Task: estimate the SevenNet-l3i5 (machine-learned potential) result for V3Mo5 (Im-3m).
Answer: Voigt–Reuss–Hill shear modulus 47.05 GPa, aggregate Young's modulus Y (VRH) 132.6 GPa, stiffness matrix element C11 320.2 GPa, stiffness matrix element C12 205.5 GPa, stiffness matrix element C44 41.20 GPa and Poisson's ratio (Hill) 0.409